DFT results

* F-Si(O)-Si-SH dimer structure: PBE strain and crowding energy E_strain+crowding 0.87 eV per dimer, E_ion 5.58 eV
* Si(O)–O–Si dimer terminated by HS (left) and CN (right) under +0.5% strain: PBE strain and crowding energy E_strain+crowding 0.87 eV per dimer, E_ion 6.25 eV
* HO–Si–NH–Si–CN dimers at −1% strain: PBE strain and crowding energy E_strain+crowding 0.15 eV per dimer, E_ion 5.96 eV
* F–Si(O)(O)–O–Si(NH)–CH3 dimer configuration (ε = +1%): PBE strain and crowding energy E_strain+crowding 1.17 eV per dimer, E_ion 4.56 eV
* Br–Si–NH–Si(O)–OCH3 dimers at −1.9% strain: PBE strain and crowding energy E_strain+crowding 1.07 eV per dimer, E_ion 4.05 eV
* +1.5% strained F-Si(O)(O)-S-Si-OH dimer: PBE strain and crowding energy E_strain+crowding 0.51 eV per dimer, E_ion 5.16 eV
* Cl–Si(μ-O)Si–H surface dimer (strain ε = −1%): PBE strain and crowding energy E_strain+crowding 0.18 eV per dimer, E_ion 5.33 eV
* surface of HO–Si–CH2–Si–CH3 dimer units: PBE strain and crowding energy E_strain+crowding 0.72 eV per dimer
* NC–Si–Si–NH2 dimers at −2% strain: PBE strain and crowding energy E_strain+crowding -0.05 eV per dimer, E_ion 5.76 eV
* Si–Si dimer with H3CO on the left atom and F on the right: PBE strain and crowding energy E_strain+crowding 0.24 eV per dimer, E_ion 4.96 eV
* Br–Si–CH2–Si–F dimers: PBE strain and crowding energy E_strain+crowding 0.61 eV per dimer, E_ion 5.26 eV
* H–Si(NH)–CH2–Si–OH dimers under +0.5% strain: PBE strain and crowding energy E_strain+crowding 1.27 eV per dimer
* H3C–Si–O–Si(NH)–OH surface dimer under +0.5% strain: PBE strain and crowding energy E_strain+crowding 0.81 eV per dimer, E_ion 3.56 eV
* H2N–Si(μ-NH)Si–Br surface dimer (strain ε = +0.5%): PBE strain and crowding energy E_strain+crowding 0.35 eV per dimer, E_ion 4.68 eV
* oxygen-bridged silicon dimer with HO– (left) and –NH2 (right) terminations at a strain of −1%: PBE strain and crowding energy E_strain+crowding -0.20 eV per dimer
* F–Si(CH2)–O–Si–H dimer under a strain of +2%: PBE strain and crowding energy E_strain+crowding 0.91 eV per dimer, E_ion 5.37 eV
* F–Si–Si(O)(O)–CH3 dimers at +1% strain: PBE strain and crowding energy E_strain+crowding 0.92 eV per dimer
* NC–Si(O)–NH–Si–Cl dimers at +1% strain: PBE strain and crowding energy E_strain+crowding 0.93 eV per dimer, E_ion 6.56 eV
* HO–Si–S–Si(O)(O)–OCH3 dimers at +0.5% strain: PBE strain and crowding energy E_strain+crowding 0.58 eV per dimer, E_ion 3.93 eV
* HCC–Si–Si–OCH3 dimers at −1% strain: PBE strain and crowding energy E_strain+crowding 0.16 eV per dimer, E_ion 3.60 eV
* Si–O–Si(O) dimer terminated by H2N (left) and H (right) and strained by +1.5%: PBE strain and crowding energy E_strain+crowding 0.50 eV per dimer
* HO–Si(μ-CH2)Si–Cl surface dimer (strain ε = −1%): PBE strain and crowding energy E_strain+crowding 0.57 eV per dimer, E_ion 4.81 eV
* F–Si(CH2)–O–Si(O)–CH3 dimers at +2% strain: PBE strain and crowding energy E_strain+crowding 1.52 eV per dimer, E_ion 4.81 eV
* Si–Si(NH) dimer bearing NC– (left) and –CH3 (right) groups and subjected to −0.8% strain: PBE strain and crowding energy E_strain+crowding 1.17 eV per dimer, E_ion 5.56 eV